{"formula": "Mn8N", "sg": "No. 225", "xc": "MACE-MPA-0 (machine-learned potential)", "bulk modulus [GPa]": 157}